TASK gives MgVO3 (space group Cmcm) a largest atomic spin magnetic moment of 1.137 μ_B. r2SCAN0+SOC gives a neutral Te vacancy in SnGeSeTe (space group Pm) (32-atom cell) a calculated max. energy gap near EF of 0.670 eV and a calculated E_LUMO − E_HOMO of 0.670 eV. HSE06 hybrid DFT gives a (010)-oriented surface of AgFeY₃ (space group #11) (slab thickness = 7.6 Å) (remark: doubtful: it includes the strain energy of another functional's geometry) a specific surface energy of 0.94 J/m2. DFT-LDA gives a Ba atom occupying a Cs lattice site in CaCd₂Cs₂Te₄ (space group #2) (on 1 of 8 sublattice sites) (remark: doubtful: it includes the strain energy of another functional's geometry) a substitution energy of -0.07 eV. optB88-vdW gives a Zn atom occupying a Cu lattice site in CuHf₄Ir₃ (space group #25) (on 1 of 4 sublattice sites) (remark: doubtful: it includes the strain energy of another functional's geometry) a substitution energy of -0.16 eV. mBEEF gives TaB2 (space group P-3m1) a DOS within ~0.4 eV of EF of 0.324 states/eV per atom. HSE06 hybrid DFT predicts that a (010)-oriented surface of ClO₃SeTb (space group #62) (slab thickness = 7.0 Å) has a CBM depth below vacuum of 2.30 eV. In the lab, bulk FeTe2 (marcasite, Pnnm) shows a band gap of 0.92 eV (polycrystal, thermal gap, from data above 600 K). PBEsol+DMFT predicts that a (001)-oriented surface of pyrite-type FeTe₂ (slab thickness = 9.3 Å) has a calculated VBM–CBM gap of 0.00 eV. r2SCAN meta-GGA gives a sheet of W2Mo3Se10 a cell parameter a of 3.318 Å, a cell parameter along the b axis of 28.74 Å and a distance between the outermost atomic planes of 3.317 Å. PET-OMAD-S (machine-learned potential) predicts that a P atom occupying a C lattice site in CN₃Zr₄ (space group #2) (on 1 of 4 sublattice sites) has a substitution energy of 1.07 eV. N12 predicts that the (101) surface of Sc3GeN (space group P4/mbm) (7.1 Å film) has a work function Φ of 2.72 eV. DFT (PBEsol) gives FePt3Cu2 (space group Cmmm) a cell parameter a of 3.876 Å, a cell parameter along the b axis of 11.66 Å, a unit-cell parameter c of 7.089 Å, a mass density of 15.93 g/cc, an average nearest-neighbor distance of 2.610 Å and a minimum atomic pair distance r_min of 2.603 Å. HSE06 hybrid DFT gives a (110)-oriented surface of AsGa₂Sb (space group #122) (slab thickness = 4.2 Å) a CBM depth below vacuum of 3.54 eV. DFT (PBEsol) predicts that a neutral missing Sb atom in Ga₃Sb₃Sc₁₀ (space group #189) (vs. pure elements, 32 atoms/cell) has a ΔEf of 3.81 eV. HISS predicts that Au3Ag2BiIn2 (space group Fmmm) has a mean atomic volume of 20.4 A^3/atom. DFT-LDA gives an In atom occupying a Sn lattice site in SSeSn (space group #186) (on 1 of 8 sublattice sites) (remark: doubtful: it includes the strain energy of another functional's geometry) a substitution energy of 0.45 eV. r2SCAN+SOC gives a (110)-oriented surface of AlAu₂Zr (space group #225) (slab thickness = 9.3 Å) a specific surface energy of 1.37 J/m2. v2-sregTM gives W substituting for Pd in TaPd (space group P4/nmm) (25% W) a DOS within ~0.4 eV of EF of 0.746 states/eV per atom. optPBE-vdW gives Fe substituting for Co in CaCo2BP (space group I4mm) (1 in 10) (remark: doubtful: it includes the strain energy of another functional's geometry) a substitution energy of 0.08 eV. DFT (PBEsol) predicts that Ta substituting for Y in ThSi2-type YSi2 (space group I41/amd) (1 in 10) has a cell parameter a of 3.845 Å, a unit-cell parameter c of 14.91 Å, an average nearest-neighbor distance at the 12-coordinate dopant site of 2.983 Å and an atomic volume change ΔΩ/Ω0 of -1.708 %. WC predicts that a neutral Sb vacancy in Au5SiSb (space group P4/mmm) (28-atom cell, from the pure elements) (remark: doubtful: it includes the strain energy of another functional's geometry) has a ΔEf of 1.18 eV. PET-OMat-S (machine-learned potential) gives a (100)-oriented surface of Cl₅Cs₂Tl₃ (space group #12) (slab thickness = 13.3 Å) a specific surface energy of 0.18 J/m2. MS-PBEl gives the (100) surface of Ta2Si (space group Pnma) (13.4 Å film) a DOS within ~0.2 eV of EF of 0.562 states/eV per atom. HSE06+D3(BJ) gives a Br atom occupying an O lattice site (site 3 of 4) in Bi₂O₄Sr (space group #12) (on 1 of 16 sublattice sites) (remark: doubtful: it includes the strain energy of another functional's geometry) a substitution energy of 2.60 eV. r2SCAN meta-GGA gives an O atom occupying a S lattice site in NbS (space group #164) (on 1 of 18 sublattice sites) a cell parameter a of 3.274 Å, a unit-cell parameter c of 6.700 Å, an average nearest-neighbor distance at the 6-coordinate dopant site of 2.555 Å and an atomic volume change ΔΩ/Ω0 of -0.363 %. SOGGA11 gives BeS (space group P-3m1) a hole effective mass (harmonic mean over directions) of 0.644 m0. HSE06 hybrid DFT predicts that a (110)-oriented surface of Ge₂NiRuTi₂ (space group #31) (slab thickness = 9.7 Å) has a calculated VBM–CBM gap of 0.00 eV. DFT (PBEsol) gives a (100) surface slab of InMgPt₂ (film thickness ca. 8 Å, Miller indices {110} referred to the underlying tetragonal lattice) (remark: doubtful) a DOS within ~0.2 eV of EF of 0.439 states/eV per atom. r2SCAN meta-GGA predicts that a (100)-oriented surface of Ag₂Cu₅ (space group #139) (slab thickness = 5.5 Å) has an average nearest-neighbor distance of 2.503 Å, a film thickness (nucleus to nucleus) of 4.318 Å and a minimum atomic pair distance r_min of 2.430 Å. PET-OMat-S (machine-learned potential) predicts that a Pb atom occupying a vanadium lattice site in L12 Pd₃V (on 1 of 8 sublattice sites) (remark: not the ground state) has a substitution energy of 0.06 eV. DFT (PBEsol) predicts that an Ir atom occupying a Ru lattice site in Al₂La₅Ru₃ (space group #199) (on 1 of 12 sublattice sites) has a substitution energy of -0.87 eV. MACE-MPA-0 (machine-learned potential) gives L12 Co₃Cr (space group #221) a mean atomic volume of 11.0 A^3/atom.